Simulation summary

Ca$_{4}$GeTe$_{5}$ (I4) by DFT-r2SCAN → ΔE$_{f}$ -1.51 eV atom⁻¹
Mg$_{2}$SiO$_{4}$ (P$\bar{3}$m1), +1.2% uniaxial deformation along [11$\bar{2}$0] by HSE06+BSE → RI at 589 nm (incl. excitons) 1.751; vs measured: unstrained Mg2SiO4 (forsterite): refractive index = 1.67 (at 589 nm, single value for birefringent crystal)
CSbO3 (R-3m) by r²SCAN+D3(BJ) → ΔE$_{f}$ -1.21 eV atom⁻¹
SrCo$_{2}$B$_{2}$N (I4/mmm), at a pressure of 5 GPa by DFT-HSE06 → N(E) within ~0.2 eV of E$_{F}$ 0.220 states/eV per atom